Calculated properties

We ran optB88-vdW//r2SCAN+rVV10 on the reaction Ru(tmm)(CO)3 → C7H5O3Ru* + H* (by C-H scission; Ru(tmm)(CO)3 = tricarbonyl(trimethylenemethane)ruthenium) at a full inhibitor layer of pinacolborane (bound by HBpin → BC6H12O2* + ½ H2; 2.5 per nm²) on Ru (0001), bare (lateral cell area: 1.57 nm²) (remark: not checked against measurements; the inhibitors move aside, over an unknown barrier) and found that its final-state energy with products adsorbed, relative to reactants at infinite separation is 0.64 eV.

When the reaction MoO2Br2 → MoO2Br* + Br* at a full inhibitor layer of bis(dimethylamino)dimethylsilane (bound by SiMe2(NMe2)2 → SiC4H12N* + C2H6N*; 1.3 per nm²) on bare W(110) (1.48 nm² cell) is calculated with rev-vdW-DF2//r2SCAN+rVV10 (remark: not checked against measurements; other bonds change too; the inhibitors move aside, over an unknown barrier), the final-state energy with products adsorbed, relative to reactants at infinite separation is -3.90 eV.

We ran HSE06-D3(BJ)//r2SCAN+rVV10 on the reaction Cl* + RuO4 → RuO4Cl* (bound by one of its O in the place of that Cl) on α-cristobalite SiO2(101) at a coverage of 4.9 Cl nm⁻² (lateral cell area: 1.63 nm²) (remark: not checked against measurements) and found that its final-state energy with products adsorbed, relative to reactants at infinite separation is 0.30 eV.

We ran HSE06-D3(BJ)//r2SCAN+rVV10 on the reaction HfCp(NMe2)3 → Hf(C5H5)(NMe2)2* + NMe2* (HfCp(NMe2)3 = (cyclopentadienyl)tris(dimethylamido)hafnium) on amorphous HfO2 with no terminating surface groups (lateral cell area: 1.19 nm²) (remark: not checked against measurements; one patch of a glass that a learned potential made) and found that its reaction energy from the separated reactants to the adsorbed products, with the surface annealed is -4.39 eV.

We ran r2SCAN+rVV10 on the reaction Ru(tmm)(CO)3 → Ru(tmm)(CO)2* + CO* (Ru(tmm)(CO)3 = tricarbonyl(trimethylenemethane)ruthenium) at a full inhibitor layer of 1-hexene (bound by BuCHCH2 → C6H11* + ½ H2; 2.7 per nm²) on Cu (111), bare (lateral cell area: 1.48 nm²) (remark: not checked against measurements; the inhibitors move aside, over an unknown barrier) and found that its final-state energy with products adsorbed, relative to reactants at infinite separation is -0.52 eV.

We ran RPBE//r2SCAN+rVV10 on the reaction Ru(acac)2(CO)2 → C12H13O6Ru* + H* (by C-H scission, with the H going to the surface's N; Ru(acac)2(CO)2 = bis(acetylacetonato)dicarbonylruthenium) on pristine TiN(100) (lateral cell area: 1.78 nm²) (remark: not checked against measurements) and found that its reaction energy from the separated reactants to the adsorbed products, with the surface annealed is 1.12 eV.

When the reaction hexyne → C6H10* (in which its C bonds to the surface's O; hexyne = 3-hexyne) on amorphous-like RuO2 layer on Ru(0001) with 3.8 surface OH per nm² (modelling Ru's native oxide) (lateral cell area: 1.57 nm²) is calculated with rev-vdW-DF2//r2SCAN+rVV10 (remark: not checked against measurements; its electronic state is in doubt; one patch of a glass that a learned potential made), the reaction energy from the separated reactants to the adsorbed products, with the surface annealed is -3.10 eV.

We ran optB88-vdW//r2SCAN+rVV10 on the reaction Ru(tmm)(CO)3 → Ru(tmm)(CO)2* + CO (Ru(tmm)(CO)3 = tricarbonyl(trimethylenemethane)ruthenium) at a full inhibitor layer of butanethiol (bound by BuSH + OH* → C4H9S* + H2O; 4.1 per nm²), less one molecule per cell, on amorphous MoO3 surface bearing 4.1 OH groups per square nanometer, a model of the native oxide on Mo metal (lateral cell area: 1.46 nm²) (remark: not checked against measurements; one patch of a glass that a learned potential made) and found that its final-state energy with products adsorbed, relative to reactants at infinite separation is 0.64 eV and its reaction energy from the separated reactants to the separated products is 0.90 eV.